First-principles data

* amorphous InGaZnO₄, In atom (bonded to 6 O; to 5 O without the defect; 3.70 Å from the defect) at an O vacancy holding one H (charge -1; as H on metal; the missing O was bonded to 1 In, 2 Ga and 1 Zn; nearest metals Ga at 1.8 Å, Ga at 2.1 Å, In at 2.3 Å, Zn at 2.4 Å and In at 3.7 Å): HSE06 on r²SCAN geometries (remark: such values missed their lab check, which had only other elements; a learned potential made the glass; metals trap two of the electrons, and in HSE06 such forms are almost never as stable as charge +1) C_Q(¹¹⁵In) -281 MHz